Simulation summary

CsU(AsO4)2 (P-3m1) by r2SCAN+U → magnetic moment per atom 0.0 μ_B/atom
BaYb6Si7O24 (P21/m) by r2SCAN → magnetic moment per atom 0.1 μ_B/atom
CeTh3Bi4 intermetallic (Cmmm) by r2SCAN+rVV10 → magnetic moment per atom 0.1 μ_B/atom
Mn5Ga3Ge2 (Cmcm) by r2SCAN → magnetic moment per atom 0.0 μ_B/atom
potassium vanadium bromide (KVBr4) (P-1) by r2SCAN+U+rVV10 → magnetic moment per atom 0.3 μ_B/atom
rubidium lanthanum gadolinium oxide (Rb2LaGdO4) (P-3m1) by r2SCAN → magnetic moment per atom 0.0 μ_B/atom
CoRh5Ga6 intermetallic (Immm) by r2SCAN → magnetic moment per atom 0.0 μ_B/atom
LuZrSb (I4/mmm) by r2SCAN → magnetic moment per atom 0.0 μ_B/atom
CaY2Mg6 intermetallic (P6/mmm) by r2SCAN → magnetic moment per atom 0.1 μ_B/atom
V2Ni9Cu (P4/mmm) by r2SCAN → magnetic moment per atom 0.0 μ_B/atom
strontium silver silicide (Sr6AgSi2) (Immm) by r2SCAN → magnetic moment per atom 0.0 μ_B/atom
iron zinc antimonide (Fe3ZnSb12) (R-3) by r2SCAN → magnetic moment per atom 0.0 μ_B/atom
cobalt manganese oxide (CoMnO4) (C2/c) by r2SCAN+U → magnetic moment per atom 0.0 μ_B/atom
zirconium chromium germanide (Zr4Cr2Ge5) (Ibam) by r2SCAN → magnetic moment per atom 0.0 μ_B/atom
SrTiGe3 (P63/mmc) by r2SCAN → magnetic moment per atom 0.0 μ_B/atom
nickel manganite (NiMn2O4) (P1) by r2SCAN+U → magnetic moment per atom 0.9 μ_B/atom [lab value: NiMn2O4 (phase not stated): saturation moment per atom 0.25 μB (4.2 K, cation distribution parameter y = 0.93)]